Computed values

NiPtP4 (space group P21/c, No. 14), element: Pt / r2SCAN, harmonic / r2SCAN rms vibrational amplitude of Pt per Cartesian direction at 298 K 0.048 Å